Within vdW-DF, MnFePt6 (P4/mmm) is found to have a density of states within about 0.2 eV of the Fermi level of 0.803 states/eV per atom, a spin polarisation near the Fermi level of 0.54 % and a largest spin moment on one atom of 3.728 μB.
Within GW (G0W0 from PBE), tetragonal KLiSe (potassium lithium selenide) (No. 129) is found to have a calculated band gap of 4.26 eV.
MoNbCN (P4/mmm) was studied in GGA-PBEsol, where its volume equals 10.4 Å³/atom.
Within GGA-PBEsol, orthorhombic intermetallic Fe₂Pt₃PdNi₂ (No. 25) (ε_[001] = -1.6%, uniaxial) is found to have a lattice constant a of 3.750 Å, a lattice constant b of 3.802 Å, a lattice constant c of 7.331 Å, a density of 14.63 g/cm³, a mean distance to the nearest neighbour of 2.578 Å and a shortest distance from Pd to its first shell of neighbours of 2.593 Å.
TiGe2 (P6/mmm) was studied in GGA-PBE, where its density equals 6.362 g/cm³, its mean distance to the nearest neighbour equals 2.671 Å, its lattice constant a equals 4.668 Å, its lattice constant c equals 2.671 Å and its shortest distance from Ti to another atom equals 2.671 Å. In experiments on TiGe2 (TiSi2 type, Fddd), the density is 6.69 g/cm³ (X-ray).
Within GGA-PBE, GeHfO3 (Amm2) is found to have a density of 7.030 g/cm³, a mean distance to the nearest neighbour of 1.964 Å, a lattice constant a of 4.034 Å, a lattice constant b of 5.781 Å, a lattice constant c of 6.059 Å and a mean distance from the Hf site to its 4 nearest neighbours of 2.030 Å.
IrMn (P4/mmm) (+1.2% biaxial strain in the (001) plane) was studied in GGA-PBEsol, where its net magnetic moment equals 0.00 μB/atom.
Within PET-OMAD-S (machine-learned potential), orthorhombic Ga₂AlAs₃ (gallium aluminum arsenide) (No. 44) (ε_[010] = +3%, uniaxial) is found to have a volume of 23.1 Å³/atom.
CoNi2Cu3 (Cm) was studied in PET-OMat-S (machine-learned potential), where its formation energy equals 0.15 eV/atom.
tetragonal SrAg₂Si₂ (strontium silver silicide) (No. 139) (-2% biaxial strain parallel to (001)) was studied in GGA-PBEsol (remark: without LO-TO splitting), where its highest zone-center phonon frequency equals 410 cm-1.
monoclinic intermetallic RuRh (No. 5) (+1% biaxial strain parallel to (010)) was studied in GGA-PBE, where its density of states within about 0.2 eV of the Fermi level equals 1.012 states/eV per atom.
tetragonal HfTiZr₂O₈ (hafnium titanium zirconium oxide) (No. 111) (ε_[001] = -3%, uniaxial) was studied in r²SCAN, where its calculated smallest direct gap equals 3.920 eV.
Within GGA-PBE, Cu2InGaO4 (P-6m2) (+1.5% uniaxial strain along [0001]) (remark: without LO-TO splitting) is found to have a highest zone-center phonon frequency of 669 cm-1.
Within PBE+D3(BJ), AlBNP (P-6m2) (-1.6% biaxial strain in the (0001) plane) (remark: doubtful) is found to have a static dielectric constant of 15.9.
monoclinic Cd₃SeTe₂ (No. 8) (Cm ordered phase, 44% dissimilar pairs) was studied in GGA-PBEsol, where its volume equals 32.1 Å³/atom.
Pb2TiMoO6 (I4/m) was studied in r²SCAN, where its formation energy equals -2.10 eV/atom.